## Mg2Ru5Sn2Sb (C2/m, No. 12)
derived from the RPA on formation and cohesion (on PBEsol's orbitals) results
formation energy per Mg atom by the RPA: -1.05 eV

## MgNiGe (Pnma, No. 62)
derived from the RPA on formation and cohesion (on PBEsol's orbitals) results
formation energy per Mg atom by the RPA: -1.11 eV